First-principles data

[DFT-HSE06] alpha-quartz SiO2 (P3221, #154), complex of sodium at an interstitial site and a nitrogen-on-oxygen substitution: spin magnetic moment in the +1 charge state = 1 Bohr magnetons, spin magnetic moment in the 0 charge state = 0 Bohr magnetons
[r2SCAN with HSE06 band edges] monoclinic sodium hafnium fluoride Na5Hf2F13 (C2/m, #12), sodium antisite on the hafnium site: (−1/0) charge transition level above the VBM = 2.71 eV, (−1/0) charge transition level below the CBM = 6.31 eV, (−2/−1) charge transition level above the VBM = 3.24 eV, (−2/−1) charge transition level below the CBM = 5.78 eV, (−3/−2) charge transition level above the VBM = 4.21 eV, (−3/−2) charge transition level below the CBM = 4.82 eV
[DFT-HSE06] rhombohedral calcium molybdenum oxide Ca3MoO6 (R-3, #148), (11-20) surface plane, terminated by CaO (out of CaO2) over 2 O, Ca, 2 O, 2 Mo, 2 O, Ca, 2 O, CaO2 and 2 Ca, from the bulk band edges: E_vac − E_VBM = 6.52 eV
[DFT-HSE06] monoclinic ordered Hf0.5Zr0.5O2 (Pc, #7), complex of interstitial oxygen and interstitial oxygen, an ordered alloy (remark: the host may rearrange around O_i(+2)): E_bind (energy released on pairing) for O_i^0 + O_i^+2 ⇌ (O_i–O_i)^+2 = 0.44 eV
[r2SCAN with HSE06 band edges] cubic protactinium rhodium antimonide Pa3Rh3Sb4 (I-43d, #220), tellurium-on-antimony substitution (remark: further charges may be stable): (0/+1) charge transition level above the VBM = 0.89 eV, (0/+1) charge transition level below the CBM = 0.02 eV
[DFT-r2SCAN] Ni3In2S2 (R-3m), (10-11) surface, ending in half a plane of NiIn over S: electron work function = 4.73 eV
[DFT-r2SCAN] tetragonal Sc4GeTe3 (I4/mmm, #139), (101) surface plane, terminated by half a layer of ScTe over Te: γ_surf = 0.62 J m⁻²
[r2SCAN with HSE06 band edges] 4H-SiC (P63mc, #186), erbium-on-carbon substitution, site 2a at 0 0 0.19 (remark: further charges may be stable; 4f levels left out): (+2/+3) charge transition level above the VBM = 1.26 eV, (+2/+3) charge transition level below the CBM = 1.88 eV, (+1/+2) charge transition level above the VBM = 2.08 eV, (+1/+2) charge transition level below the CBM = 1.06 eV, (−1/+1) charge transition level above the VBM = 2.63 eV, (−1/+1) charge transition level below the CBM = 0.52 eV
[DFT-r2SCAN] GaNb4S8 (F-43m), (110) surface, ending in 2 S over Nb: electron work function = 4.82 eV
[r2SCAN+rVV10] trigonal In3SeF7 (P3m1, #156): formation energy = -2.37 eV atom⁻¹
[r2SCAN+U] orthorhombic strontium vanadium oxide SrV3O7 (Pmmn, #59): E_above_hull = 10 meV/atom, crystal density = 3.92 g/cm3
[r2SCAN+rVV10] rhombohedral HfNBr (R-3m, #166): calculated monolayer bandgap Eg = 2.33 eV, calculated monolayer direct band gap = 2.75 eV, calculated energy gap of an isolated layer including spin–orbit effects = 2.30 eV
[DFT-HSE06] orthorhombic Cd4OS3 (Pmn21, #31), cadmium-site vacancy, site 4b at 0.23 0.68 0.0: (+3/+4) charge transition level above the VBM = 0.41 eV, (+3/+4) charge transition level below the CBM = 1.36 eV, (+2/+3) charge transition level above the VBM = 0.62 eV, (+2/+3) charge transition level below the CBM = 1.15 eV, (0/+2) charge transition level above the VBM = 1.11 eV, (0/+2) charge transition level below the CBM = 0.66 eV
[DFT-r2SCAN] Zr0.75Nb0.25O2 (P21/c), random alloy: formation energy = -3.47 eV atom⁻¹
[r2SCAN with HSE06 band edges] Li2B6O9F2 (Cc), Be on B's site, site 4a at 0.04 0.37 0.6 (remark: further charges may be stable): 0–0 transition energy for electron capture starting from charge state 0 = 5.03 eV, structural relaxation energy after a defect of charge 0 captures an electron = 2.42 eV, average phonon energy for electron capture in charge state 0 = 85 meV, classical energy barrier to non-radiative electron capture by the defect in charge state 0 = 0.71 eV, peak emission energy Eem for electron capture at charge 0 (if radiative) = 2.61 eV, photoluminescence linewidth at 300 K for recombination of a conduction-band electron with the defect in charge state 0 = 1.11 eV
[r2SCAN+rVV10 with HSE06 band edges] tetragonal SnGa4Sb2Se (I-42m, #121), boron-on-tin substitution, in the growth that favours it most: formation energy ΔEf with the Fermi level at the center of the bandgap = 1.19 eV
[DFT-r2SCAN] Zr5Si1.5Pt1.5 (P63/mcm, #193), configurationally random alloy: atomic volume = 19.6 Å3/atom
[DFT-r2SCAN] cubic YOF (F-43m, #216), (211) surface plane, terminated by half a layer of YOF over YOF, from the bulk band edges: E_vac − E_VBM = 6.67 eV
[r2SCAN+rVV10 with HSE06 band edges] sulvanite-type VCu3Te4, iodine-on-tellurium substitution (remark: further charges may be stable): photoluminescence linewidth at 300 K for recombination of a conduction-band electron with the defect in charge state +1 = 0.17 eV
[DFT-r2SCAN] tetragonal intermetallic Zr5AlPb2 (I4/mcm, #140), (110) surface plane, terminated by 2 Zr over Pb: electron work function = 3.60 eV
[DFT-HSE06] baddeleyite (ZrO2), complex of a tantalum-on-zirconium substitution and a gallium-on-zirconium substitution (remark: the host may rearrange around Ga_Zr–Ta_Zr(+2); the host may rearrange around Ga_Zr(+1)): E_bind (energy released on pairing) for Ga_Zr^+1 + Ta_Zr^+1 ⇌ (Ga_Zr–Ta_Zr)^+2 = 0.02 eV
[r2SCAN+U] ilmenite-type MnNiO3 (R-3, #148), (01-12) surface plane, terminated by O over O and Ni, from the bulk band edges: E_vac − E_VBM = 6.72 eV
[r2SCAN+rVV10] BaSrPtAl (R3m): formation energy = -0.65 eV atom⁻¹
[r2SCAN+rVV10] C7H6CuMo2N4O7 (P-1), (011) surface, ending in O (out of OH2) over 2 H (out of OH2) and N, from the bulk band edges: electron affinity χ = 5.34 eV